Simulation summary

formula  space group  method  remark  result  expt.
orthorhombic Ga8GeO14  Pmc21  DFT (r2SCAN)  -  cell volume per atom 12.8 A^3/atom  -
triclinic Hf3SnO8  P-1  r²SCAN, with faces that a learned potential relaxed and DFT didn't  -  E_f (5 nm NP, from slabs relaxed by MLIP, not DFT) -3.154 eV per atom  -
(113) orthorhombic V5GeSi2 surface  Fmmm  DFT (r2SCAN)  -  surface energy γ 2.37 J m⁻²  -
orthorhombic TbTcAl  Imma  DFT (r2SCAN)  -  cell volume per atom 18.8 A^3/atom  -
orthorhombic Ti4ZnN2  Cmcm  DFT (r2SCAN)  -  elongation of the equilibrium morphology 1.08; equilibrium morphology flatness 1.067; area fraction of the dominant facet family in the Wulff shape 48 %; mean specific surface energy of the Wulff polyhedron 2.12 J m⁻²; energy of formation of a 5 nm nanocrystal -1.068 eV per atom; ECS sphericity 0.91  -
tetragonal Dy2RuCd2  I4/mmm  DFT (r2SCAN)  -  bulk modulus B_0 73 GPa  -
trigonal Nb4N3  P-31m  DFT (r2SCAN)  -  net spin moment 0.00 μB per atom  -
(3-1-21) rhombohedral MnFe3Si4 surface  R3  DFT (r2SCAN)  -  surface energy γ 2.01 J m⁻²  -
monoclinic Ba8CoNb7O28  Cm  DFT (r2SCAN)  the magnetic order is undecided  largest local moment 2.25 μ_B; saturation magnetisation μ_0M_s 0.05 T; magnetic energy difference ΔE = E_other − E_FM (lowest-energy other order) 0.0 meV per magnetic atom  -
monoclinic Sr8Mn2FeN8  C2/m  DFT (r2SCAN)  -  formation enthalpy -0.85 eV per atom  -
tetragonal FeGaAl  P4/nmm  DFT (r2SCAN)  -  ρ 6.48 g/cc; decomposition energy ΔE_d (compound minus competing phases) 86 meV per atom; cohesive energy 3.80 eV per atom; total DOS at the Fermi energy 0.03 per eV per atom  -
Ag2CdZn3Ga2S8  P1  r²SCANh, of the electrons alone, at long wavelengths  -  refraction index 2.328; birefringence 0.027  -
B2 AuCd  -  r²SCAN with the RPA's correction  -  mean formation energy of a set of vacancies (RPA-corrected) 0.64 eV  -
(010) β-trilithium phosphate surface  -  DD-RSH-CAM, as a correction to r²SCAN  -  depth of the DD-RSH-CAM conduction band minimum below the vacuum level -1.58 eV; ionisation energy of the most stable surface (DD-RSH-CAM) 9.35 eV  -
trigonal GeO2 (germania)  P-31m  DFT (r2SCAN)  -  bulk modulus B_0 256 GPa  GeO2 (amorphous): bulk modulus = 23 GPa
orthorhombic SrNb2O6 (strontium metaniobate)  Pbam  DFT (r2SCAN)  -  ρ 5.10 g/cc; decomposition energy ΔE_d (compound minus competing phases) 22 meV per atom; cohesive energy 6.63 eV per atom  SrNb2O6 (monoclinic, P21/c): density = 5.11 g/cm³ (298 K)